First-principles data

crystal & symmetry & case & theory & remark & result \\
\hline
rhombohedral Mo$_{2}$Nb$_{2}$O$_{11}$ & R$\bar{3}$m, rhombohedral & - & MS2 & doubtful & orientationally averaged effective hole mass (harmonic average) 2.205 m₀ \\
Sr2MgV2O8 & R-3m & - & r²SCAN & doubtful & orientationally averaged effective hole mass (harmonic average) 1.847 m₀ \\
PbSnSSe & Pm & - & rVV10 & - & orientationally averaged effective hole mass (harmonic average) 0.408 m₀; G$_{Hill}$ 15.09 GPa; Young's modulus E in the Hill approximation 39.06 GPa; Hill-averaged Poisson ratio 0.294 \\
Pb5S2I6 & C2/m & sheet, 3 layers & vdW-DF-cx & - & orientationally averaged effective hole mass (harmonic average) 1.152 m₀ \\
rhombohedral Al$_{2}$AsB$_{3}$P$_{4}$ & R3m, rhombohedral & - & GGA-PBEsol & doubtful: the gap is so narrow that the bands may be inverted & orientationally averaged effective hole mass (harmonic average) 0.398 m₀ \\
tetragonal B$_{4}$GaP$_{4}$Sb & I$\bar{4}$, tetragonal & - & r²SCAN & - & orientationally averaged effective hole mass (harmonic average) 0.337 m₀ \\
orthorhombic ordered In$_{0.8}$Al$_{0.2}$P$_{0.8}$Sb$_{0.2}$ & Imm2, orthorhombic & - & GGA-PBEsol & doubtful: the gap is so narrow that the bands may be inverted & orientationally averaged effective hole mass (harmonic average) 0.107 m₀ \\
Zr2Pt2GaBi & I-42d & - & r2SCAN+rVV10 & - & orientationally averaged effective hole mass (harmonic average) 0.455 m₀ \\